Calculated properties

At the HSE06 level, monoclinic BePO₃F [P2₁] shows a computed E_g (direct) of 8.56 eV.

According to HSE06, monoclinic MgSiO₄H₂ [Pm] has a computed E_g (direct) of 7.02 eV.